Calculated properties

Calculations on an O atom (bonded to 2 Ga and 1 Zn; 3.38 Å from the defect) at an O vacancy holding one H (charge +1; as H on metal; the missing O was bonded to 4 Zn; nearest metals Zn at 1.8 Å, Zn at 2.0 Å, Zn at 2.5 Å, Zn at 3.0 Å and Ga at 3.0 Å) in amorphous gallium zinc oxide with an atomic Ga:Zn ratio of 1:2 with DFT (r2SCAN) (remark: such values missed their lab check; a learned potential made the glass) yield a NQCC C_Q for ¹⁷O of 4.95 MHz and a quadrupole asymmetry parameter η of 0.78.
With B2GP-PLYP-D3(BJ)//ωB97X-D3(BJ), we obtain for vapor-phase Co(CO)2(NO)(N2) splitting into neutral Co(CO)2(N2) and NO fragments (remark: not checked against measurements; spin-contaminated) a BDE(0 K) of 1.88 eV.
With transition-state theory on rev-vdW-DF2//r2SCAN+rVV10, we obtain for the reaction O-H* + AlH3(NEtMe2) → O-AlH2(NEtMe2)* + H2 (first ligand exchange) on hydroxylated α-Al2O3(0001) with 15.3 bridging OH/nm² (A = 1.37 nm² per surface cell) (remark: r2SCAN+rVV10 missed its lab check on barriers) a log10 k (s⁻¹) for barrier crossing from the adsorbed state, 100 °C of 5.3, a log10 k (s⁻¹) for barrier crossing from the adsorbed state, 200 °C of 6.9, a log10 k (s⁻¹) for barrier crossing from the adsorbed state, 300 °C of 7.9 and a log10 k (s⁻¹) for barrier crossing from the adsorbed state, 400 °C of 8.6.
Calculations on the removal of one surface atom as SiF4(g) on HF/β-Si3N4(0001) (adsorbed amount 0.7 nm⁻², surface groups before adsorption: 6.0 F/nm² and 6.0 NH/nm²) (surface area of 1.50 nm² per cell) with RPBE//r2SCAN+rVV10 (remark: not checked against measurements; an upper bound) yield a removal energy at the easiest site found, with any ligands taken from the surface of 3.93 eV.